DFT results

1. La3CdO (space group Pm-3m, no. 221): PET-MAD-S 1.6 (machine-learned potential) volume 25.6 Å³/atom